Calculated properties

[PBEsol on HSE06 geometries] wurtzite GaN, Mg dopant on a Ga site complexed with a Mn dopant on a Ga site, charge -1, spin 2, about Cs symmetry, nucleus: Ga with 4 N at 1.92 to 1.96 Å, 3.21 Å from the atom with the most spin, mean of 2 alike (remark: the isotropic part lacks core polarization): ⁶⁹Ga isotropic hyperfine coupling = 14.7 MHz, anisotropic part (A∥ − a_iso)/2 of the ⁶⁹Ga hyperfine interaction = 0.81 MHz